{"formula": "(101)-oriented α-cristobalite SiO2 with a single-silanol surface concentration of 4.9 × 10¹⁴ cm⁻²", "case": "surface O atom (bonded to H and Si, and to Al of the adsorbate; 0.1 Å below the adsorbate-free surface's top heavy atom) beside the adsorbed product of the step O-AlMe(OiPr)* + H → O-Al(OiPr)(CH2)* + H2 (earlier: AlMe2(OiPr) monomer binds at O-H and loses Me as CH4), 0.61 nm⁻² coverage", "xc": "r²SCAN+rVV10", "remark": "the product may have lower forms", "bond length O-H [Å]": 0.97, "bond length O-Si [Å]": 1.69, "bond length O-Al (to the adsorbate) [Å]": 1.98}